First-principles data

[GGA-PBEsol] HfMgAs2 (R-3m): unit-cell parameter a = 3.805 angstrom, unit-cell parameter c = 19.19 angstrom, ρ = 7.300 g/cm3, average distance from each atom to its closest neighbor = 2.708 angstrom, shortest interatomic distance d_min = 2.698 angstrom
[HSE] Ca4Al6O13 (I-43m), Pb substituting for Al, 1 in 12: unit-cell parameter a = 8.843 angstrom, average of the 4 shortest interatomic distances from the doping site = 2.173 angstrom, atomic volume change ΔΩ/Ω_0 = 1.511 %
[r²SCAN] strontium metavanadate (SrV2O6) (C2/m): unit-cell parameter a = 9.292 angstrom, cell length b = 3.635 angstrom, unit-cell parameter c = 7.394 angstrom, ρ = 4.026 g/cm3, average distance from each atom to its closest neighbor = 1.802 angstrom, lattice angle β of the conventional cell = 109.4 deg
[r²SCAN] A15 AlV3: unit-cell parameter a = 4.783 angstrom; vs expt.: a = 4.85 Å (A15)
[r²SCAN] Al6ZrSc2 (P6/mmm): unit-cell parameter a = 7.681 angstrom, unit-cell parameter c = 3.190 angstrom
[GGA-PBEsol] Sn2Sc6Si (P31m), Nb incorporated on the Sc sublattice (12-fold site), 1 out of 18: unit-cell parameter a = 7.635 angstrom, unit-cell parameter c = 3.829 angstrom, average of the 12 shortest interatomic distances from the doping site = 3.064 angstrom, atomic volume change ΔΩ/Ω_0 = -1.194 %
[r²SCAN] CrAu6In (P4/mmm) (remark: not the ground state): unit-cell parameter a = 4.170 angstrom, unit-cell parameter c = 8.170 angstrom
[GGA-PBEsol] MnPd3Al4 (P4/mmm), Fe substituting for Mn, 1 in 4: unit-cell parameter a = 2.966 angstrom, unit-cell parameter c = 12.31 angstrom, average of the 8 shortest interatomic distances from the doping site = 2.478 angstrom, atomic volume change ΔΩ/Ω_0 = -0.359 %
[r²SCAN] L21 Co2FeGe, Pb incorporated on the Ge sublattice, 25% Pb doping: unit-cell parameter a = 5.801 angstrom, average of the 8 shortest interatomic distances from the doping site = 2.601 angstrom, atomic volume change ΔΩ/Ω_0 = 5.312 %
[r²SCAN] Nb2Ti3Ge3 (P6_3/mcm), Ta incorporated on the Ti sublattice, 1 out of 12: unit-cell parameter a = 7.643 angstrom, unit-cell parameter c = 5.302 angstrom, average of the 5 shortest interatomic distances from the doping site = 2.719 angstrom, atomic volume change ΔΩ/Ω_0 = -0.007 %
[r²SCAN] indium(II) telluride-II: unit-cell parameter a = 6.238 angstrom; vs expt.: a = 6.154 Å (NaCl type, metastable, retained from high pressure, X-ray powder diffraction)
[r²SCAN] Ti5Ge3 (P-31m), Sb incorporated on the Ge sublattice, 1 out of 18: unit-cell parameter a = 7.574 angstrom, unit-cell parameter c = 5.207 angstrom, average of the 11 shortest interatomic distances from the doping site = 2.831 angstrom, atomic volume change ΔΩ/Ω_0 = 0.989 %
[r²SCAN] Al3GaP2Sb2 (Cm), Si incorporated on the P sublattice (next to 2 Al and 2 Ga), 1 out of 12: unit-cell parameter a = 13.64 angstrom, cell length b = 4.071 angstrom, unit-cell parameter c = 7.187 angstrom, average of the 4 shortest interatomic distances from the doping site = 2.412 angstrom, atomic volume change ΔΩ/Ω_0 = 0.300 %
[r²SCAN] Sn3GeSi12 (Cm), Ga incorporated on the Sn sublattice (next to 3 Si and 1 Sn), 1 out of 9: unit-cell parameter a = 13.26 angstrom, cell length b = 3.936 angstrom, unit-cell parameter c = 13.94 angstrom, average of the 4 shortest interatomic distances from the doping site = 2.411 angstrom, atomic volume change ΔΩ/Ω_0 = -1.093 %
[r²SCAN] GaLa2Te (Cmcm): unit-cell parameter a = 4.660 angstrom, cell length b = 24.49 angstrom, unit-cell parameter c = 4.428 angstrom
[r²SCAN] BNT (NaBiTi2O6) (P4mm), Ge incorporated on the Bi sublattice, 1 out of 4: unit-cell parameter a = 5.343 angstrom, unit-cell parameter c = 4.457 angstrom, average of the 4 shortest interatomic distances from the doping site = 1.902 angstrom, atomic volume change ΔΩ/Ω_0 = 0.681 %